## Cd6S4SeTe (P1)
HSE results
calculated widest gap in the density of states around E_F: 1.216 eV
calculated electronic gap between occupied and empty levels: 1.216 eV

## BiLi2CsBr6 (R-3)
HSE results
calculated widest gap in the density of states around E_F: 4.272 eV
calculated electronic gap between occupied and empty levels: 4.272 eV

## cubic spinel In2CdO4, neutral Zn in an interstitial position (Zn_i), 28-atom cell
HSE results
calculated widest gap in the density of states around E_F: 1.734 eV
calculated electronic gap between occupied and empty levels: 0.000 eV

## spinel Mg2GeO4, Lu dopant on a Mg site (Lu_Mg), 1 in 8
mBEEF results
calculated widest gap in the density of states around E_F: 3.350 eV
calculated electronic gap between occupied and empty levels: 0.000 eV
experimental value: Mg2GeO4 (spinel, Fd-3m): optical gap = 5.1 eV (film, spectroscopic ellipsometry)